ThCr2Si2-type LaCo2Si2 (space group I4/mmm) / r2SCAN meta-GGA / largest atomic moment 0.78 μB / magnetisation 0.00 T / size of the spin polarisation at Fermi level 0.00 % / lead of parallel spins over the best other order -12 meV per magnetic atom